PbTe (space group Pm-3m); rSCAN (remark: doubtful: it includes the strain energy of another functional's geometry); heat of formation -0.20 eV atom⁻¹ [experimental value: PbTe (Fm-3m): formation enthalpy = -69.1 kJ/mol]
cubic perovskite thallium manganese fluoride; DFT-PBE (remark: doubtful: it includes the strain energy of another functional's geometry); heat of formation -2.39 eV atom⁻¹